Simulation summary

When Cs2Ag2ZrTe4 (C222) is calculated with r2SCAN+rVV10, the mean Cs on-site force constant is 23 N/m, the mean Ag on-site force constant is 52 N/m, the mean Zr on-site force constant is 211 N/m and the mean Te on-site force constant is 94 N/m.
We ran DFT (r2SCAN) on rhombohedral O16Sr2Zr7 (R-3) and found that its mean Sr on-site force constant is 128 N/m, its mean Zr on-site force constant is 344 N/m and its mean O on-site force constant is 199 N/m.